{"compound": "Pt9ZnIn2", "space_group": "P4/mmm", "method": "r2SCAN", "electronic DOS at the Fermi energy [per eV per atom]": 0.76}
{"compound": "La4AlTe3", "space_group": "P2/c", "method": "r²SCAN+rVV10", "electronic DOS at the Fermi energy [per eV per atom]": 0.39}
{"compound": "MAB phase manganese aluminium boride", "space_group": "Cmmm", "method": "r2SCAN", "electronic DOS at the Fermi energy [per eV per atom]": 0.36}
{"compound": "Er2Ti3Si4", "space_group": "P41212", "method": "r2SCAN", "electronic DOS at the Fermi energy [per eV per atom]": 0.62}
{"compound": "Ni4Zn", "space_group": "I4/m", "method": "r2SCAN", "electronic DOS at the Fermi energy [per eV per atom]": 0.80}
{"compound": "La4IrSn8", "space_group": "Pmm2", "method": "r2SCAN", "electronic DOS at the Fermi energy [per eV per atom]": 0.51}
{"compound": "Y2VPt9", "space_group": "P4/mmm", "method": "r2SCAN", "electronic DOS at the Fermi energy [per eV per atom]": 0.66}
{"compound": "Sc4CN", "space_group": "P2/m", "method": "r2SCAN", "electronic DOS at the Fermi energy [per eV per atom]": 0.63}
{"compound": "Co4Pt", "space_group": "I4/m", "method": "r2SCAN", "electronic DOS at the Fermi energy [per eV per atom]": 0.92}
{"compound": "TaRu2Pd", "space_group": "P4/mmm", "method": "r2SCAN", "electronic DOS at the Fermi energy [per eV per atom]": 0.70}
{"compound": "YCo6Sn6", "space_group": "Immm", "method": "r2SCAN", "electronic DOS at the Fermi energy [per eV per atom]": 0.51}
{"compound": "CaAg2In2", "space_group": "C2/m", "method": "r2SCAN", "electronic DOS at the Fermi energy [per eV per atom]": 0.44}
{"compound": "Ni7PdPt3", "space_group": "P1", "method": "r2SCAN", "electronic DOS at the Fermi energy [per eV per atom]": 1.10}
{"compound": "Pd5Cu6Au", "space_group": "Immm", "method": "r2SCAN", "electronic DOS at the Fermi energy [per eV per atom]": 0.26}
{"compound": "Y3Pd4In7", "space_group": "C2/m", "method": "r2SCAN", "electronic DOS at the Fermi energy [per eV per atom]": 0.43}
{"compound": "CaGaSn2", "space_group": "I4/mmm", "method": "r2SCAN", "electronic DOS at the Fermi energy [per eV per atom]": 0.43}
{"compound": "Mg6RhCu2", "space_group": "P-3m1", "method": "r2SCAN", "electronic DOS at the Fermi energy [per eV per atom]": 0.36}
{"compound": "La2PdPt4Sb3", "space_group": "P-4m2", "method": "r2SCAN", "electronic DOS at the Fermi energy [per eV per atom]": 0.45}
{"compound": "DyCuSn", "space_group": "P63mc", "method": "r2SCAN", "electronic DOS at the Fermi energy [per eV per atom]": 0.12}
{"compound": "LaY4Sc2", "space_group": "P1", "method": "r2SCAN", "electronic DOS at the Fermi energy [per eV per atom]": 1.11}
{"compound": "AgCu8Se6", "space_group": "R-3", "method": "r2SCAN", "electronic DOS at the Fermi energy [per eV per atom]": 0.64}
{"compound": "HfAu4Zn3", "space_group": "P4/mmm", "method": "r2SCAN", "electronic DOS at the Fermi energy [per eV per atom]": 0.37}
{"compound": "Ca3Pt8In", "space_group": "R3m", "method": "r2SCAN", "electronic DOS at the Fermi energy [per eV per atom]": 0.45}
{"compound": "Fe3Ge4", "space_group": "C2/m", "method": "r2SCAN", "electronic DOS at the Fermi energy [per eV per atom]": 0.37}
{"compound": "CuPdSe2", "space_group": "P-1", "method": "r2SCAN", "electronic DOS at the Fermi energy [per eV per atom]": 0.44}
{"compound": "Pt3Se4", "space_group": "Fd-3m", "method": "r2SCAN", "electronic DOS at the Fermi energy [per eV per atom]": 0.27}
{"compound": "BaMgGa2Al2", "space_group": "P-3m1", "method": "r2SCAN", "electronic DOS at the Fermi energy [per eV per atom]": 0.49}
{"compound": "Ca3La3Ge4", "space_group": "Amm2", "method": "r2SCAN", "electronic DOS at the Fermi energy [per eV per atom]": 0.39}
{"compound": "Yb3Co", "space_group": "Pnma", "method": "r2SCAN", "electronic DOS at the Fermi energy [per eV per atom]": 1.52}
{"compound": "Sc2Ni", "space_group": "P-62m", "method": "r2SCAN", "electronic DOS at the Fermi energy [per eV per atom]": 1.13}
{"compound": "tetragonal europium(II) titanate", "method": "r2SCAN", "electronic DOS at the Fermi energy [per eV per atom]": 0.26}
{"compound": "Zr10Zn3Bi3", "space_group": "P-62m", "method": "r2SCAN", "electronic DOS at the Fermi energy [per eV per atom]": 0.34}